DFT results

HSE06 gives Cs1 Na2 Sb1 Se4 [#121] (+1.6% axial strain along [100] at fixed cross-section) a computed band gap of 2.74 eV.

PBEsol predicts that Ca5MgTe5S [Cm] (-0.75% biaxial strain in the (100) plane) has a hole mass (harmonic mean over directions) of 0.361 m_e, an energy relative to the unstrained cell of 0.880 meV/atom and a mean in-plane stress, positive in tension of -0.589 GPa.

MS0 predicts that In3AlO6 [Cmc21] (remark: doubtful: it includes the strain energy of another functional's geometry) has a formation energy of -2.03 eV/atom.

rev-vdW-DF2 predicts that Al1 In1 S2 Se1 [#36] has a computed band gap of 1.38 eV.